First-principles data

* Hf₃GeSi₂O₁₂ (C2/c): HSE theoretical band gap with SOC 6.48 eV